formula; case; functional; remark; result
rutile TiO2/ZrO2 (100) superlattice; cation planes alternating 7 then 1, stress-free, P2, ideal parent rutile axes, single domain at 0 K, constant-strain (clamped); r²SCAN+rVV10 with PBEsol's Born charges and ε∞; "this method missed its lab check; the rutile cell can't hold a distortion that may lower it; functionals disagree on whether it's polar; the cell is polar, so this may be a frozen ferroelectric's response; undoped rutile TiO2 comes out much too soft"; "out-of-plane dielectric constant between fields of ±1 MV/cm 157; induced polarization P_ind (1 MV/cm, E ⊥ layers) 13.81 μC/cm²; dielectric energy density under a field of 1 MV/cm applied normal to the layers 6.67 J/cm³"
BaTiO3 (perovskite, 8 f.u. cell, 3 Nd in place of Ba, 3 Al in place of Ti); one SQS supercell relaxed to zero stress, P1 symmetry, a_pc ≤ b_pc ≤ c_pc, monodomain, fixed-strain response at T = 0 K; DFT-LDA; "the same calculation in r2SCAN+rVV10 missed its lab check; the cell is polar, so this may be a frozen ferroelectric's response"; "b-axis relative permittivity between −1 and +1 MV/cm 107; change in b-axis polarization from 0 to 1 MV/cm, for the stiffer sign of the field 9.32 μC/cm²; energy storage density at 1 MV/cm along b, in the stiffer direction 4.03 J/cm³; change in polarization on applying 1 MV/cm along the softer of the ±b directions 9.49 μC/cm²; energy storage density at 1 MV/cm along b, in the softer direction 4.25 J/cm³"
Sr5Ti4O13:Pb (Ruddlesden-Popper structure, 4 Pb in place of Sr per 2 f.u.); lowest-energy configuration found, zero stress, SG P-1, ideal RP axes a ≤ b, single-domain, 0 K, strain held fixed; DFT-LDA; the same calculation in r2SCAN+rVV10 missed its lab check; "large-signal permittivity along a over ±1 MV/cm 136; dielectric polarisation induced along a by a 1 MV cm⁻¹ field 12.00 μC/cm²; energy storage density at 1 MV/cm along the a axis 5.20 J/cm³"
8-formula-unit perovskite CaTiO3 cell containing 1 Mg and 2 Nb in place of Ti atoms; lowest-energy configuration found, zero stress, space group P1, pseudocubic axes a ≤ b ≤ c, single-domain response at 0 K and constant strain; r²SCAN+rVV10 with PBEsol's Born charges and ε∞; "this method missed its lab check; the cell is polar, so this may be a frozen ferroelectric's response; r2SCAN+rVV10 overestimates undoped CaTiO3's permittivity"; "b-axis relative permittivity between −1 and +1 MV/cm 140; change in b-axis polarization from 0 to 1 MV/cm, for the stiffer sign of the field 10.56 μC/cm²; energy storage density at 1 MV/cm along b, in the stiffer direction 4.39 J/cm³; change in polarization on applying 1 MV/cm along the softer of the ±b directions 14.10 μC/cm²; energy storage density at 1 MV/cm along b, in the softer direction 4.45 J/cm³"
rock-salt CaO supercell with 2 of its 16 Ca atoms replaced by Zn; one quasi-random cell, stress-free, space group Fmmm, pseudocubic axes a ≤ b ≤ c, single domain at 0 K and fixed strain; DFT-LDA; "not checked against measurements; functionals disagree on whether it's polar"; "c-axis large-signal dielectric constant κ for a ±1 MV/cm field swing 33.5; c-axis induced polarization at E = 1 MV/cm 2.87 μC/cm²; stored energy density at 1 MV/cm along the c axis 1.40 J/cm³"
Sr4Ti3O10:Pb (Ruddlesden-Popper structure, 4 Pb in place of Sr per 2 f.u.); lowest-energy arrangement found, stress-free, space group P1, axes of the ideal Ruddlesden-Popper cell with a ≤ b, single domain at 0 K, clamped strain; r²SCAN+rVV10 with PBEsol's Born charges and ε∞; "this method missed its lab check; the cell is polar, so this may be a frozen ferroelectric's response; its symmetry isn't settled"; "large-signal permittivity along a over ±1 MV/cm 107; electric-field-induced polarisation at 1 MV/cm along the stiffer of the ±a directions 9.33 μC/cm²; dielectric energy density under 1 MV/cm applied in the less polarizable sense along a 4.27 J/cm³; ΔP_a at E = 1 MV/cm (softer polarity) 9.48 μC/cm²; stored energy density ∫E dP from 0 to 1 MV/cm along a, in the softer sense 4.37 J/cm³"
periodic (001) heterostructure of alternating BaTiO3 and BaSnO3 perovskite layers; 3 and 1 cation planes in turn, stress-free, space group Amm2, pseudocubic axes a ≤ b, single domain at 0 K and fixed strain; DFT-LDA; "the same calculation in r2SCAN+rVV10 missed its lab check; the cell is polar, so this may be a frozen ferroelectric's response; its symmetry isn't settled"; "out-of-plane dielectric constant between fields of ±1 MV/cm 50.8; induced polarization P_ind (1 MV/cm, E ⊥ layers) 4.41 μC/cm²; dielectric energy density under a field of 1 MV/cm applied normal to the layers 2.18 J/cm³"
Ba4Hf3O10 in the Ruddlesden-Popper structure; (001) film at +2% biaxial strain, space group Cmce, the ideal Ruddlesden-Popper cell's axes a ≤ b, single domain at 0 K and fixed strain; DFT-LDA; "not checked against measurements; functionals give different space groups"; "secant permittivity along the film normal between ±1 MV/cm 22.2; P_ind normal to the film (E = 1 MV/cm) 1.88 μC/cm²; energy-storage density W at 1 MV/cm normal to the film 0.94 J/cm³"